Calculated properties

r2SCAN meta-GGA gives Ca2PtSi in Cmcm a bulk modulus of 69 GPa. r2SCAN meta-GGA gives Fe4Ir3Al in Immm an energy of formation of -0.37 eV per atom. r2SCAN meta-GGA predicts that Ge4K3NaO6 in R3 has an energy of formation of -1.57 eV per atom. r2SCAN meta-GGA gives Ge5Te2S8 in I-4 a calculated band gap of 1.97 eV.